Calculations on KSeO2F (potassium fluoroselenite) (space group P2_1/m) (element: O, hole: whole) with r²SCAN, with a whole hole yield an O K-edge energy at the first inflection point (full core hole) of 531.2 eV, a photon energy of the first O K-edge NEXAFS peak (FCH) of 532.7 eV, an O K-edge XANES first-peak cross section (full core hole) of 1.738 Mb and a position of the most intense feature in the oxygen K-edge spectrum calculated with a full 1s hole of 532.7 eV.

With r²SCAN, with a whole hole, we obtain for Si2ON2 (disilicon dinitride oxide) (space group Cmc2_1) (element: O, hole: whole) an O K-edge energy at the first inflection point (full core hole) of 535.9 eV, a photon energy of the first O K-edge NEXAFS peak (FCH) of 536.4 eV, an O K-edge XANES first-peak cross section (full core hole) of 1.692 Mb and a position of the most intense feature in the oxygen K-edge spectrum calculated with a full 1s hole of 536.4 eV.

With r²SCAN, with a whole hole, we obtain for MgSeO4 (magnesium selenate) (space group Cmcm) (element: O, hole: whole) an O K-edge energy at the first inflection point (full core hole) of 531.9 eV, a photon energy of the first O K-edge NEXAFS peak (FCH) of 532.4 eV, an O K-edge XANES first-peak cross section (full core hole) of 1.713 Mb and a position of the most intense feature in the oxygen K-edge spectrum calculated with a full 1s hole of 532.4 eV.

With r²SCAN, with a whole hole, we obtain for 2H-BaNiO3 (space group P63/mmc) (element: O, hole: whole) an O K-edge energy at the first inflection point (full core hole) of 528.8 eV, a photon energy of the first O K-edge NEXAFS peak (FCH) of 529.2 eV, an O K-edge XANES first-peak cross section (full core hole) of 1.497 Mb and a position of the most intense feature in the oxygen K-edge spectrum calculated with a full 1s hole of 529.2 eV.

With r²SCAN, with a whole hole, we obtain for SnW2O8 (space group C2/c) (element: O, hole: whole) an O K-edge energy at the first inflection point (full core hole) of 530.6 eV, a photon energy of the first O K-edge NEXAFS peak (FCH) of 531.6 eV, an O K-edge XANES first-peak cross section (full core hole) of 0.913 Mb and a position of the most intense feature in the oxygen K-edge spectrum calculated with a full 1s hole of 531.6 eV.

With r²SCAN, with a whole hole, we obtain for orthorhombic lanthanum indium oxide (space group Pnma) (element: O, hole: whole) an O K-edge energy at the first inflection point (full core hole) of 531.9 eV, a photon energy of the first O K-edge NEXAFS peak (FCH) of 532.5 eV, an O K-edge XANES first-peak cross section (full core hole) of 1.139 Mb and a position of the most intense feature in the oxygen K-edge spectrum calculated with a full 1s hole of 532.5 eV.

Calculations on YAB (yttrium aluminium borate) (element: O, hole: whole) with r²SCAN, with a whole hole yield an O K-edge energy at the first inflection point (full core hole) of 534.5 eV, a photon energy of the first O K-edge NEXAFS peak (FCH) of 535.0 eV, an O K-edge XANES first-peak cross section (full core hole) of 0.735 Mb and a position of the most intense feature in the oxygen K-edge spectrum calculated with a full 1s hole of 539.7 eV.

Calculations on GeLi2O4Rb2 (space group P-1) (element: O, hole: whole) with r²SCAN, with a whole hole yield an O K-edge energy at the first inflection point (full core hole) of 531.8 eV, a photon energy of the first O K-edge NEXAFS peak (FCH) of 534.7 eV, an O K-edge XANES first-peak cross section (full core hole) of 1.146 Mb and a position of the most intense feature in the oxygen K-edge spectrum calculated with a full 1s hole of 534.7 eV.